First-principles data

NH₂NH on F/Mo(321) at an F precoverage of 10.8 atoms/nm², in-plane cell area 1.11 nm²
functional: rev-vdW-DF2
d(N_ads–Mo_surf), shortest: 2.11 Å
N–H bond length in the adsorbate: 1.03 Å
N–N bond distance in the adsorbate: 1.44 Å